Calculated properties

C2H4 adsorbed on TiN(111) with a full monolayer of O at the next N lattice sites and 1/3 ML H bonded to the O, molecular adsorption, coverage 1.08 nm⁻² by r2SCAN+rVV10 (remark: an idealized termination) -> Bader net charge on the adsorbed molecule or its fragments 0.03 e, adsorbate-induced work function change -0.09 eV
a-InGaZnO4 (6.9 OH/nm²), Cl atom (bonded to Ga of the surface; accepting 2 H bonds from O) of reacted SiCl4 (split into Cl3Si (on O) and Cl (on Ga)), areal coverage of 0.86 per square nanometer by r2SCAN on r2SCAN+rVV10 geometries (remark: one small patch, and a learned potential made the glass; the surface is metastable, as it has a lower form; other products may be lower) -> initial-state Bader charge of Cl (no core hole) -0.69 e, Cl Bader charge (core-hole state, incl. hole charge) 0.03 e, change in adsorbate Bader electron population from the ground state to the core-hole state (overestimates electron transfer) 0.24
gas-phase dissociation GaMe3(NMe3)⁺ → GaMe2(NMe3)⁺ + CH3 by ωB97M-V//ωB97X-D3(BJ) (remark: not checked against measurements) -> dissociation energy D_0 0.39 eV
bare (0001) face of ruthenium, reaction Hf(NMe2)4 → C8H23HfN4* + H* (by C-H scission; Hf(NMe2)4 = tetrakis(dimethylamido)hafnium) at a full inhibitor layer of (dimethylamino)trimethylsilane (bound by SiMe3(NMe2) → SiC5H14N* + ½ H2; 1.9 per nm²), A = 1.57 nm² per cell by optB88-vdW//r2SCAN+rVV10 (remark: not checked against measurements; the inhibitors move aside, over an unknown barrier) -> transition-state energy referenced to the reactants at infinite separation 0.32 eV, activation energy from the adsorbed state 1.17 eV, transition-state destabilization by the inhibitor (positive if raised), inhibited minus uninhibited surface at their respective best sites 3.04 eV, energy change of reaction from isolated reactants to adsorbed products -0.21 eV
gas-phase reaction AlH(CH3)Br → Al(CH3) + HBr by RPBE//PBE0-D3(BJ) (remark: the same calculation in ωB97M-V missed its lab check) -> reaction enthalpy ΔrH at T = 298 K 247.5 kJ mol⁻¹
ligand-exchange intermediate for IrF6(g) + BH3(g) → IrHF5(g) + BH2F(g), quartet, whose only reacting bonds are the old Ir-F and the new B-F by ωB97M-V//ωB97X-D3(BJ) (remark: not checked against measurements; strong spin-orbit coupling is left out) -> relative enthalpy at 298 K (vs. separated reactants) -91.5 kJ mol⁻¹
H2O on GaN(0001) with 0.75 Cl per top Ga atom, molecular adsorption, coverage 0.95 nm⁻² by r2SCAN+rVV10 (remark: not checked against measurements; distant slab atoms move, so it may depend on the cell's size; the slab has an unscreened polarization field) -> adsorbate binding energy Eb (more negative = stronger binding) -1.04 eV
SiF3I adsorbed on the Si-terminated CoSi2(111) surface by detailed balance with unit sticking on r2SCAN+rVV10//rev-vdW-DF2 (remark: the same calculation in rev-vdW-DF2 missed its lab check on binding energies) -> log10(k_des/s⁻¹) at 200 °C 13.0, log10(k_des/s⁻¹) at 300 °C 13.4, log10(k_des/s⁻¹) at 400 °C 13.7